Simulation summary

| crystal | case | functional | remark | enthalpy at 298 K with respect to the infinitely separated reactants [kJ/mol] |
|---|---|---|---|---|
| complex of TaH3I2 with AlH2I formed when TaH2I3 and AlH3 exchange ligands in the gas phase | singlet state | r2SCAN-D4//ωB97X-D3(BJ) | not checked against measurements | -165.5 |
| intermediate of the gas-phase ligand exchange Mo(N(CH3)2)4 + AlH3 → MoH(N(CH3)2)3 + AlH2(N(CH3)2) | singlet spin state, old bonds retained alongside the new | ωB97M-V//ωB97X-D3(BJ) (ωB97X-V for some structures) | not checked against measurements | -173.8 |
| complex of PtClF5 with TiCl3F formed when PtF6 and TiCl4 exchange ligands in the gas phase | 2S+1 = 3 | ωB97M-V//ωB97X-D3(BJ) | not checked against measurements; strong spin-orbit coupling is left out | -241.0 |
| product-side complex along the gas-phase abstraction path from Nb(CH3)3Cl2 + OH to Nb(CH2)(CH3)2Cl2 + H2O | S = 1/2 | r2SCAN-D4//ωB97X-D3(BJ) | not checked against measurements | -102.3 |
| reactant-side complex (gas-phase protolysis, In(CH3O)Cl2 + CH3OH → In(CH3O)2Cl + HCl) | singlet state | ωB97M-V//ωB97X-D3(BJ) | not checked against measurements | -85.8 |
| the reactant complex of the gas-phase ligand exchange MoCp2Cl2 + AlCl3 → MoCpCl3 + AlCpCl2 | singlet | PW6B95-D3(BJ)//ωB97X-D3(BJ) | not checked against measurements; spin-contaminated | -159.3 |
| the reactant complex of the gas-phase abstraction Pt(acac)2 + NH2 → Pt(CH3C(O)CHC(CH2)O)(acac) + NH3 | doublet; acac: acetylacetonate | PBE0-D3(BJ)//ωB97X-D3(BJ) | not checked against measurements | -15.4 |
| ligand-transfer intermediate in the gas-phase reaction IrCl(CO)3 + AlI3 → IrI(CO)3 + AlClI2 | singlet, not on the pathway, new bonds present alongside those to be cleaved | ωB97M-V//ωB97X-D3(BJ) | not checked against measurements | -105.9 |